- Y3Ni6Zn5 (Immm): r²SCAN plasma frequency 3.54 eV, RMS Fermi velocity 3.49 ×10⁵ m/s, product of resistivity and mean free path 14.6 ×10⁻¹⁶ Ω m², ħω_p,min 3.10 eV, max. plasma freq. 4.27 eV, resistivity × MFP along the best axis 10.2 ×10⁻¹⁶ Ω m²
- sodium copper telluride (NaCu3Te2) (R-3m): r²SCAN ΔE_hull 59 meV per atom, cohesive energy 3.17 eV/atom, D_calc 6.29 g/cc, spin-orbit-corrected formation energy per atom -0.285 eV/atom
- rubidium ruthenium fluoride (RbRuF5) (C2/c): r²SCAN cell volume per atom 16 Å^3/atom
- Sc5Ir2Au2 intermetallic (Cmce): r²SCAN hyperbolic spectral bandwidth Δ(ħω) 0.00 eV, average interband ε₂ between 800 and 2500 nm 39
- Sc3RhIn2Al3 intermetallic (P-62m): r²SCAN unscreened Drude plasma energy 3.23 eV, unscreened plasma energy (minimum over polarisation directions) 3.15 eV, lowest plasmon energy ħω_pl 14.05 eV, αs (opaque sample) 47 %, visible transmittance T_vis at a film thickness of 10 nm 27 %, hyperbolic spectral bandwidth Δ(ħω) 0.00 eV
- YMg3Zn8 (R3m): r²SCAN reflectance at 450 nm 74 %, reflectance at 550 nm 71 %, reflectance at 633 nm 70 %, reflectance at 650 nm 71 %
- TaPd9Al2 intermetallic (P4/mmm): r²SCAN reflectance at 450 nm 62 %, reflectance at 550 nm 66 %, reflectance at 633 nm 62 %, reflectance at 650 nm 62 %
- AgBiSn2S4 (P2/m): r²SCAN interband contribution to ε2 at 3 eV 14, interband contribution to ε2 at 5 eV 6.9